First-principles data

| formula | symmetry | functional | E_form [eV atom⁻¹] |
|---|---|---|---|
| NaNb2WO8 | #2 | r2SCAN+U | -2.63 |
| C16H20Br6N6O2Re | #2 | r2SCAN+rVV10 | -0.15 |
| Li4Ge2F | #65 | r²SCAN | -1.12 |
| MoCo5Ga4 | #123 | r²SCAN | -0.13 |
| K2PbI2F2 | #139 | r2SCAN+rVV10 | -2.00 |
| TiS2Cl2 | C2/m | r2SCAN+rVV10 | -1.40 |
| YRhIn4 | #63 | r²SCAN | -0.54 |
| Li4TiMoO6 | C2 | r2SCAN+U | -2.51 |
| PbZrS3 | #62 | r²SCAN | -1.36 |
| FrKNaSb | #164 | r2SCAN+rVV10 | -0.55 |
| MgZrIn | Amm2 | r²SCAN | -0.30 |
| C10H4N4S4 | #14 | r2SCAN+rVV10 | 0.15 |
| Sr2PdAg3In4 | P-4m2 | r²SCAN | -0.41 |
| Ti2AgC | #194 | r²SCAN | -0.52 |
| beta-NaOH·4H2O | - | r2SCAN+rVV10 | -1.17 |
| CsNp(AsO4)2 | #147 | r²SCAN | -2.04 |
| PdPt3 | #139 | r²SCAN | -0.03 |
| SrRh6B4 | #191 | r²SCAN | -0.47 |
| C12H13NO2 | P21 | r2SCAN+rVV10 | -0.14 |
| Y2CuSe4 | P21/m | r²SCAN | -1.54 |
| TbAl | #57 | r²SCAN | -0.49 |
| Hf4Ru3Pd | #47 | r²SCAN | -0.76 |
| ZnGa3 | #65 | r²SCAN | 0.13 |
| HfZrGa2 | #38 | r²SCAN | -0.66 |
| Mg2Ag5Au | Pbam | r²SCAN | -0.19 |
| MoPd2Au2 | P-3m1 | r²SCAN | -0.02 |
| Co4NiIr3 | C2/m | r²SCAN | 0.06 |
| Mg5Rh2Pd | #55 | r²SCAN | -0.46 |
| CaNi2O3(O2) | #59 | r2SCAN+U | -1.35 |
| Zr3Pd2N | #65 | r²SCAN | -1.03 |
| SrAcGaS4 | P21/m | r2SCAN+rVV10 | -1.94 |
| Tl2Cu2ZrSe4 | C2/m | r²SCAN | -0.79 |